{"formula": "BaLa2CoO5", "sg": "Immm", "xc": "r2SCAN+U", "average Bader charge of Ba [e]": 1.57, "average Bader charge of La [e]": 2.05, "average Bader charge of Co [e]": 1.31, "average Bader charge of O [e]": -1.39}
{"formula": "C2H10O3S", "sg": "P21/c", "xc": "r2SCAN+rVV10", "average Bader charge of C [e]": -0.20, "average Bader charge of H [e]": 0.31, "average Bader charge of O [e]": -1.30, "average Bader charge of S [e]": 1.26}